DFT results

We ran r2SCAN+rVV10 on a (10-11)-oriented surface of AgAu3Bi2 (R-3m) and found that its specific surface energy is 0.95 J m⁻².
We ran DFT-r2SCAN on Ti5Re3Ru (I4mm) and found that its bulk modulus B is 205 GPa.
When Ba6Mg2Bi (P-62m) is calculated with r2SCAN+rVV10, the cell volume per atom is 48.7 Å³/atom.
We ran DFT-r2SCAN on NaTi17Ta3C14O10 (P-3m1) and found that its shear elastic modulus is 69 GPa and its modulus of elasticity is 171 GPa.
When a (11-20)-oriented surface of Ni4RhGaAl4 (R3m) is calculated with DFT-r2SCAN (remark: on (11−20), next to Rh), the ΔE‡_diss(H2*, r²SCAN) is 0.05 eV and the r2SCAN transition-state energy for H2 dissociation is -0.06 eV.
We ran r2SCAN+rVV10 on Cs2AgYBr4Cl2 (I4/mmm) and found that its cell volume per atom is 33.2 Å³/atom.
We ran DFT-HSE06 on BeAl6As4Se4 (F-43m) and found that its calculated band-gap energy is 2.42 eV.
When a neutral oxygen monovacancy (VO) in CuScW2O8 (C2/c) (under oxygen-rich conditions) is calculated with DFT-r2SCAN, the E_form is 4.85 eV.
We ran DFT-r2SCAN on HfFeP6 (C2/m) and found that its ρ is 5.07 g/cc, its energy above the convex hull of competing phases is 303 meV per atom, its E_coh per atom is 4.23 eV/atom and its DOS at the Fermi level is 0.28 per eV per atom.
When a (001)-oriented surface of ThSi (I41/amd) is calculated with r2SCAN+rVV10, the specific surface energy is 1.37 J m⁻².
We ran r2SCAN+rVV10 on K3TaTe4 (Pnma) and found that its ΔH_f is -0.94 eV/atom.
We ran DFT-r2SCAN on Os4ZnAl6Si (P2) and found that its optical dielectric constant calculated with r2SCAN is 18.67.
When Cd3AsCl3 (Pnma) is calculated with DFT-HSE06, the calculated band-gap energy is 2.46 eV.
When Sr10Ca2Al14O32Te (I-4) is calculated with DFT-r2SCAN, the net magnetic moment μ is 0.00 μB per atom.
We ran r2SCANh on RuBe2H6 (R-3) and found that its net magnetic moment μ is 0.00 μB per atom.
When Co6Pt18BP3 (P4/mmm) is calculated with DFT-r2SCAN, the bulk modulus B is 231 GPa.
When a neutral iridium monovacancy (VIr) in IrGa (C2/m) is calculated with DFT-r2SCAN, the M_tot(with vacancy) − M_tot(pristine) is 0.00 μ_B.
When NiAs2O6 (P-31m) is calculated with r2SCAN+U, the bulk modulus B is 175 GPa.
When K2CdO2 (P21/c) is calculated with DFT-r2SCAN, the shear elastic modulus is 17 GPa and the modulus of elasticity is 45 GPa.
When a (100)-oriented surface of FeO(ClO4) (C2/c) is calculated with r2SCAN+U+rVV10, the E_vac − E_VBM is 7.66 eV.
When BaCa2Te3 (P-3m1) is calculated with r2SCAN+rVV10, the bulk modulus B is 38 GPa.
When a (001)-oriented surface of Ruddlesden-Popper Sr2FeO4 is calculated with DFT-r2SCAN, the specific surface energy is 0.65 J m⁻².
We ran DFT-r2SCAN on FeGa4 (Im-3m) and found that its maximum on-site magnetic moment is 1.91 μ_B, its magnetic polarization J is 0.25 T, its unsigned degree of spin polarisation at E_F is 66 % and its min(E_non-FM) − E_FM is 216 meV per magnetic atom.
When a (11-20)-oriented surface of LiNi2Sn2 (P-3m1) is calculated with DFT-r2SCAN (remark: on (11−20), O next to Li and Sn, H to Ni), the r2SCAN dissociative adsorption energy of H2O (adjacent fragments) is -0.75 eV.
When Ti7N8 (Fm-3m) is calculated with DFT-r2SCAN, the cell volume per atom is 9.9 Å³/atom.
We ran DFT-r2SCAN on a (010)-oriented surface of SrMgB2O5 (P21) and found that its specific surface energy is 0.34 J m⁻².
We ran DFT-r2SCAN on VFe3B4 (Pmmn) and found that its bulk modulus B is 252 GPa.
We ran r2SCAN+rVV10 on NbPo2 (P63/mmc) and found that its weighted surface energy γ̄ (Wulff shape) is 0.33 J m⁻², its percentage of total facet area from the dominant form in the equilibrium morphology is 50 %, its Wulff shape flatness is 2.54, its Wulff shape elongation is 1, its sphericity of the equilibrium crystal shape is 0.80 and its energy of formation for a particle 5 nanometres in size is -0.135 eV/atom.
When HfFeSb (F-43m) is calculated with DFT-r2SCAN, the maximum on-site magnetic moment is 1.52 μ_B, the magnetic polarization J is 0.20 T, the unsigned degree of spin polarisation at E_F is 100 % and the min(E_non-FM) − E_FM is 23 meV per magnetic atom.
We ran DFT-r2SCAN on U18Zr12C29 (Pm) (NSP calculation) and found that its calculated band-gap energy is 0.00 eV.
When ThCr2Si2 (I4/mmm) is calculated with DFT-r2SCAN, the ΔH_f is -0.57 eV/atom.
We ran the study of doping limits (r2SCAN, against HSE06's band edges) on Cu2CdGeTe4 (I-42m) and found that its n-type Fermi-level limit below E_C is 0.19 eV and its p-type Fermi level limit above E_v is -0.06 eV.